Simulation summary

amorphous InGaZnO4 (cooled at 270 K/ps), interstitial H (charge 0; as H on metal; nearest metals Zn at 1.8 Å, Ga at 2.0 Å, Zn at 2.7 Å, In at 3.1 Å and Ga at 3.1 Å)
functional: r2SCAN
remark: not checked against measurements; a learned potential made the glass; the structure isn't a minimum in HSE06; this form is never the stable one in HSE06
standard deviation of the whole ESR pattern from In, Ga and H hyperfine splittings: 19.3 mT
standard deviation of the whole ESR pattern from In, Ga and H hyperfine splittings (without the nucleus that adds most): 7.6 mT
participation ratio of the spin (as a share of a cell of about 170 atoms): 0.033